With DFT (r2SCAN), we obtain for an O atom (bonded to 2 Ga and 1 Zn at 1.85 to 2.00 Å) (the higher in coupling of 2 such) in amorphous oxide of Ga and Zn in the atomic ratio 2:1 (no defects, quench #8) (remark: such values missed their lab check; a learned potential made the glass) a ¹⁷O NMR quadrupolar coupling parameter C_Q of 5.92 MHz and a quadrupole asymmetry parameter η of 0.24.

With DFT (r2SCAN), we obtain for an O atom (bonded to 3 In and 1 Zn at 2.09 to 2.30 Å) in amorphous oxide with a metal composition of In:Ga:Zn = 3:1:1 (no defects, quench #7) (remark: such values missed their lab check; a learned potential made the glass) a ¹⁷O NMR quadrupolar coupling parameter C_Q of -2.35 MHz and a quadrupole asymmetry parameter η of 0.33.

With HSE06 on r²SCAN geometries, we obtain for an O atom (bonded to 1 In, 1 Ga and 2 Zn at 1.88 to 2.24 Å) in amorphous oxide with a metal composition of In:Ga:Zn = 1:1:4 (no defects, quench #5) (remark: such values missed their lab check; a learned potential made the glass) a ¹⁷O NMR quadrupolar coupling parameter C_Q of 3.05 MHz.

Calculations on an O atom (bonded to 2 Ga and 1 Zn; 2.54 Å from the defect) at interstitial H (charge -1; as H on metal; nearest metals Ga at 1.7 Å, Ga at 1.9 Å, Ga at 2.8 Å, Ga at 2.9 Å and In at 3.3 Å) in amorphous In-Ga-Zn oxide (In:Ga:Zn = 3:2:1) with DFT (r2SCAN) (remark: such values missed their lab check; a learned potential made the glass; usually not the lowest form at this charge) yield a ¹⁷O NMR quadrupolar coupling parameter C_Q of 6.24 MHz and a quadrupole asymmetry parameter η of 0.27.

With LAK on r²SCAN geometries, we obtain for an O atom (bonded to 2 In and 1 Zn; 2.87 Å from the defect) at an O vacancy holding one H (charge +1; as H on metal; the missing O was bonded to 2 In and 1 Ga; nearest metals Ga at 1.8 Å, In at 2.5 Å, In at 2.5 Å, Zn at 3.2 Å and In at 3.6 Å) in amorphous oxide with a metal composition of In:Ga:Zn = 5:1:6 (remark: such values missed their lab check; a learned potential made the glass) a ¹⁷O NMR quadrupolar coupling parameter C_Q of 4.36 MHz.

With HSE06 on r²SCAN geometries, we obtain for an O atom (bonded to 3 In at 2.06 to 2.14 Å) in amorphous oxide of In and Zn in the atomic ratio 2:1 (no defects, quench #8) (remark: such values missed their lab check; a learned potential made the glass) a ¹⁷O NMR quadrupolar coupling parameter C_Q of 5.17 MHz.

With LAK on r²SCAN geometries, we obtain for an O atom (bonded to 2 In and 2 Ga; to 1 In and 2 Ga without the defect; 3.08 Å from the defect) at an O vacancy holding one H (charge +1; as H on metal; the missing O was bonded to 2 Ga and 1 Zn; nearest metals Ga at 1.7 Å, Zn at 2.2 Å, Ga at 2.2 Å, Zn at 2.8 Å and Ga at 3.2 Å) in amorphous oxide with a metal composition of In:Ga:Zn = 2:3:1 (remark: such values missed their lab check; a learned potential made the glass; includes a lasting rearrangement of the glass) a ¹⁷O NMR quadrupolar coupling parameter C_Q of -2.50 MHz.

With HSE06 on r²SCAN geometries, we obtain for an O atom (bonded to 1 Ga and 3 Zn at 1.88 to 2.08 Å) (the higher in coupling of 2 such) in amorphous oxide of Ga and Zn in the atomic ratio 1:5 (no defects, quench #5) (remark: such values missed their lab check; a learned potential made the glass) a ¹⁷O NMR quadrupolar coupling parameter C_Q of 2.37 MHz.

With DFT (r2SCAN), we obtain for an O atom (bonded to 3 In and 1 Ga; 3.06 Å from the defect) at an O vacancy holding one H (charge -1; as H on metal; the missing O was bonded to 2 In and 2 Ga; nearest metals In at 1.6 Å, In at 2.0 Å, Ga at 2.2 Å, Ga at 3.0 Å and Ga at 3.3 Å) in amorphous oxide of In and Ga in the atomic ratio 2:1 (remark: such values missed their lab check; a learned potential made the glass; it may ionize in a larger cell; metals trap two of the electrons, and in HSE06 such forms are almost never as stable as charge +1; includes a lasting rearrangement of the glass) a ¹⁷O NMR quadrupolar coupling parameter C_Q of 2.93 MHz and a quadrupole asymmetry parameter η of 0.53.

Calculations on an O atom (bonded to 2 Ga; to 3 Ga without the defect; 3.76 Å from the defect) at interstitial H (charge -1; as a hydroxyl; nearest metals Ga at 2.4 Å, Ga at 2.5 Å, Ga at 2.8 Å, Ga at 3.0 Å and Ga at 3.2 Å) in amorphous oxide of Ga and Zn in the atomic ratio 5:1 with LAK on r²SCAN geometries (remark: such values missed their lab check; a learned potential made the glass; metals trap two of the electrons; includes a lasting rearrangement of the glass) yield a ¹⁷O NMR quadrupolar coupling parameter C_Q of -5.63 MHz.

With LAK on r²SCAN geometries, we obtain for an O atom (bonded to 1 Ga and 3 Zn; 3.30 Å from the defect) at an O vacancy (charge +2; the missing O was bonded to 2 Ga and 1 Zn; nearest metals Ga at 1.9 Å, Zn at 2.0 Å, Ga at 2.7 Å, Ga at 3.3 Å and Zn at 3.4 Å) in amorphous oxide of Ga and Zn in the atomic ratio 1:1 (remark: such values missed their lab check; a learned potential made the glass) a ¹⁷O NMR quadrupolar coupling parameter C_Q of -1.34 MHz.

Calculations on an O atom (bonded to 3 In and 1 Ga at 1.87 to 2.45 Å) in amorphous oxide of In and Ga in the atomic ratio 1:1 (no defects, quench #5) with HSE06 on r²SCAN geometries (remark: such values missed their lab check; a learned potential made the glass) yield a ¹⁷O NMR quadrupolar coupling parameter C_Q of 2.76 MHz.

Calculations on an O atom (bonded to 3 In and 1 Zn; 3.30 Å from the defect) at interstitial H (charge +1; as a hydroxyl; nearest metals Zn at 2.5 Å, In at 2.7 Å, In at 2.8 Å, In at 2.8 Å and In at 3.4 Å) in amorphous oxide with a metal composition of In:Ga:Zn = 10:1:1 with HSE06 on r²SCAN geometries (remark: such values missed their lab check; a learned potential made the glass) yield a ¹⁷O NMR quadrupolar coupling parameter C_Q of 2.49 MHz.

With HSE06 on r²SCAN geometries, we obtain for an O atom (bonded to 1 In and 2 Ga at 1.83 to 2.29 Å) in amorphous oxide with a metal composition of In:Ga:Zn = 1:4:1 (no defects, quench #4) (remark: such values missed their lab check; a learned potential made the glass; the sign means little, as η is near 1) a ¹⁷O NMR quadrupolar coupling parameter C_Q of 5.68 MHz.

With LAK on r²SCAN geometries, we obtain for an O atom (bonded to 2 Ga and 1 Zn; 2.85 Å from the defect) at an O vacancy (charge +2; the missing O was bonded to 1 In and 3 Ga; nearest metals In at 2.0 Å, Ga at 2.3 Å, Ga at 2.3 Å, Ga at 2.6 Å and Ga at 3.4 Å) in amorphous oxide with a metal composition of In:Ga:Zn = 1:2:1 (remark: such values missed their lab check; a learned potential made the glass; includes a lasting rearrangement of the glass) a ¹⁷O NMR quadrupolar coupling parameter C_Q of 5.16 MHz.

Calculations on an O atom (bonded to 3 In and 1 Zn; 3.48 Å from the defect) at interstitial H (charge -1; as a hydroxyl; nearest metals In at 2.5 Å, In at 2.5 Å, In at 2.7 Å, Zn at 2.8 Å and In at 2.9 Å) in amorphous oxide of In and Zn in the atomic ratio 1:1 with LAK on r²SCAN geometries (remark: such values missed their lab check; a learned potential made the glass; it may ionize in a larger cell; metals trap two of the electrons, and in HSE06 such forms are almost never as stable as charge +1) yield a ¹⁷O NMR quadrupolar coupling parameter C_Q of -1.86 MHz.

Calculations on an O atom (bonded to 3 In and 1 Ga; 2.69 Å from the defect) at interstitial H (charge -1; as a hydroxyl; nearest metals In at 2.5 Å, Ga at 2.7 Å, In at 2.8 Å, In at 2.8 Å and In at 3.1 Å) in amorphous oxide of In and Ga in the atomic ratio 3:1 with HSE06 on r²SCAN geometries (remark: such values missed their lab check; a learned potential made the glass; metals trap two of the electrons, and in HSE06 such forms are almost never as stable as charge +1) yield a ¹⁷O NMR quadrupolar coupling parameter C_Q of 2.78 MHz.

Calculations on an O atom (of a hydroxyl; neighbours Zn at 2.04 Å (which has 4 O), Zn at 2.05 Å (4 O), In at 2.14 Å (5 O); H at 0.979 Å; 0.98 Å from the defect) at interstitial H (charge +1; as a hydroxyl; nearest metals In at 2.5 Å, Zn at 2.5 Å, Zn at 2.6 Å, Zn at 2.8 Å and Zn at 2.8 Å) in amorphous oxide of In and Zn in the atomic ratio 1:5 with LAK on r²SCAN geometries (remark: such values missed their lab check; a learned potential made the glass; includes a lasting rearrangement of the glass) yield a ¹⁷O NMR quadrupolar coupling parameter C_Q of -5.53 MHz and a quadrupole asymmetry parameter η of 0.54.

Calculations on an O atom (bonded to 3 Ga at 1.86 to 1.99 Å) in amorphous In-Ga oxide (In:Ga = 1:5) (defect-free, quenched sample 3) with HSE06 on r²SCAN geometries (remark: such values missed their lab check; a learned potential made the glass) yield a ¹⁷O NMR quadrupolar coupling parameter C_Q of 5.49 MHz.

With HSE06 on r²SCAN geometries, we obtain for an O atom (neighbours In at 2.14 Å (which has 5 O), In at 2.15 Å (6 O), In at 2.21 Å (5 O), In at 2.38 Å (6 O); 2.42 Å from the defect) at an O vacancy (charge 0; the missing O was bonded to 4 In; nearest metals In at 2.0 Å, In at 2.2 Å, In at 2.5 Å, In at 2.5 Å and In at 3.4 Å) in a-In2O3 (remark: such values missed their lab check; a learned potential made the glass; it may ionize in a larger cell) a ¹⁷O NMR quadrupolar coupling parameter C_Q of 2.89 MHz and a quadrupole asymmetry parameter η of 0.48.

With HSE06 on r²SCAN geometries, we obtain for an O atom (bonded to 1 In and 3 Zn; 3.12 Å from the defect) at an O vacancy (charge +2; the missing O was bonded to 2 In and 2 Zn; nearest metals Zn at 2.2 Å, In at 2.5 Å, In at 2.6 Å, Zn at 2.7 Å and Zn at 3.1 Å) in amorphous oxide of In and Zn in the atomic ratio 1:2 (remark: such values missed their lab check; a learned potential made the glass) a ¹⁷O NMR quadrupolar coupling parameter C_Q of 2.24 MHz.

Calculations on an O atom (bonded to 4 In at 2.06 to 2.32 Å) in amorphous In-Zn oxide (In:Zn = 5:1) (defect-free, quenched sample 4) with DFT (r2SCAN) (remark: such values missed their lab check; a learned potential made the glass) yield a ¹⁷O NMR quadrupolar coupling parameter C_Q of -1.97 MHz and a quadrupole asymmetry parameter η of 0.56.

With LAK on r²SCAN geometries, we obtain for an O atom (bonded to 2 In and 2 Ga; 3.25 Å from the defect) at an O vacancy with one H 2.3 Å away (charge -1; as H on metal; the missing O was bonded to 2 In and 1 Zn; the metals nearest to the vacant site are In at 1.6 Å, In at 1.8 Å, Zn at 2.3 Å, Zn at 2.8 Å and Zn at 3.3 Å) in amorphous oxide with a metal composition of In:Ga:Zn = 2:1:2 (remark: such values missed their lab check; a learned potential made the glass; metals trap two of the electrons, and in HSE06 such forms are almost never as stable as charge +1) a ¹⁷O NMR quadrupolar coupling parameter C_Q of 2.03 MHz.

With DFT (r2SCAN), we obtain for an O atom (bonded to 2 In and 1 Ga at 1.83 to 2.07 Å) in a-InGaZnO4 obtained at a quenching rate of 3 K ps⁻¹ (no defects, quench #6) (remark: such values missed their lab check; a learned potential made the glass) a ¹⁷O NMR quadrupolar coupling parameter C_Q of 5.45 MHz and a quadrupole asymmetry parameter η of 0.28.